First-principles data

Compound & System & Functional & Remark & Quadrupole coupling C_Q of ¹⁷O [MHz] & Field-gradient asymmetry η \\
\hline
InGaZnO$_{4}$ in the amorphous phase & O atom (of a hydroxyl; neighbours Zn at 2.05 Å (which has 4 O), Zn at 2.09 Å (5 O), In at 2.28 Å (6 O); H at 0.971 Å; 0.97 Å from the defect) at interstitial H (charge +1; as a hydroxyl; nearest metals Zn at 2.3 Å, Zn at 2.3 Å, Zn at 2.5 Å, In at 2.6 Å and Ga at 2.9 Å) & LAK on r2SCAN geometries & such values missed their lab check; a learned potential made the glass & -6.13 & 0.21 \\